Simulation summary

Within RPA, on RPBE's structures, the (100) surface of rock-salt TiN (sites: 1) is found to have a RPA adsorption energy of H of 0.29 eV.

Within scattering in proportion to the density of states in r²SCAN with spin-orbit coupling, MoSeS [P-6m2] (temperature: 300, doping: 20) is found to have a thermopower at room temperature for electron doping of 10²⁰ cm⁻³ in the DOS scattering model of -127 uV/K and a S (p = 10²⁰ cm⁻³, T = 300 K, τ⁻¹ ∝ DOS) of 119 uV/K.

Within r2SCAN, In4Pd25V3 [Fm-3m] is found to have a D_calc of 11.07 g/cm³, an energy relative to the most stable decomposition products of 58 meV/atom, a cohesive energy per atom of 4.26 eV/atom and an electronic density of states at the Fermi level N(E_F) of 0.68 per eV per atom.

GdTiNbO6 [Pna21] was studied in r2SCAN, where its largest site-resolved magnetic moment equals 6.86 μB, its volume magnetization μ_0M equals 0.00 T and its energetic preference for ferromagnetism over the lowest-lying alternative ordering equals -1.3 meV per magnetic atom.

Within HSE06+D3, AlTe [R3m] is found to have a magnetic moment of 0.00 μB per atom.

WLuO4Cl [P-1] was studied in r2SCAN, where its bulk elastic modulus equals 74 GPa.

Be3HgBr6 [R-3] was studied in r²SCAN+rVV10, where its calculated bandgap equals 3.55 eV.

Rh3Bi3O11 [Pn-3] was studied in r2SCAN, where its bulk elastic modulus equals 153 GPa.